Simulation summary

Q: What does PBE+D3 give for C replacing N in Al<sub>2</sub>NP [R-3m] (1 of 7 replaced)?
A: The substitutional energy is 0.88 eV.

Q: What does HSE give for a neutral Sn-on-Si antisite in SnSi<sub>2</sub>Ge<sub>3</sub> [I-4m2] (biaxially strained by +1% in the (001) plane, cell of 54 atoms)?
A: The calculated largest eigenvalue gap in the neighborhood of the Fermi level is 0.838 eV and the calculated ε(lowest unoccupied) − ε(highest occupied) is 0.838 eV.

Q: What does GGA-PBE give for a neutral vacancy on the O sublattice (next to 2 Ge and 1 Ti) in HfTiGe<sub>2</sub>O<sub>8</sub> [Immm] (36-atom simulation cell)?
A: The calculated largest eigenvalue gap in the neighborhood of the Fermi level is 0.543 eV and the calculated ε(lowest unoccupied) − ε(highest occupied) is 0.018 eV.

Task: estimate the GGA-PBEsol result for LaPdPt<sub>4</sub> [Cmmm].
Answer: atomic volume 18.2 Å3/atom